First-principles data

crystal, space group, case, functional, remark, result
CaBi2, P2_1/m, at the lattice parameters of CaSb2, r2SCAN, "doubtful: a control may not isolate what it is meant to, or may not be quite as described", lowest Γ-point phonon frequency excluding acoustic modes (imaginary reported as negative) 28.04 cm^-1
SrLa2S2F4, I4/mmm, -, r2SCAN+rVV10, -, effective mass of electrons 0.56 m₀
L12 CrNi3, -, uniaxially strained by -2% along [001], WC, -, magnetization M 0.55 μ_B/atom
CaMgTl2BrCl5, P1, at 1 GPa, HSE06, -, calculated Eg 4.61 eV
PbCrF6, R-3, at the lattice parameters of PbMoF6, LDA+U+SOC, -, calculated Eg 0.00 eV
Sc2TeSe, R3m, -, r2SCAN-L, -, atomic volume 22.6 Å³ per atom
MoSbBi, I4/mmm, at 1 GPa, HSE06+D3(BJ), -, atomic volume 22.6 Å³ per atom
CoIr3Sb4Te4, R3, -, BLYP+U, -, "calculated direct gap Eg,dir 0.869 eV"
Pb2AsI, R3m, -, MACE-MPA-0 (machine-learned potential), -, formation energy from the elements -0.34 eV/atom
rhombohedral LaFeO3, -, uniaxially strained by -1% along [0001], HSE06, doubtful, calculated Eg 1.86 eV
PbGeTe4, I422, "biaxial ε∥ = -0.5%, (001) plane", r2SCAN+SOC, -, density of electronic states g(E) within roughly 0.2 eV on either side of the Fermi level 0.149 states/eV per atom; energy relative to the unstrained structure 0.451 meV/atom; half-trace of the in-plane stress tensor (compression negative) -0.448 GPa
CdZn4SSe4, I-4m2, -, PBEsol, doubtful, static relative permittivity 10.4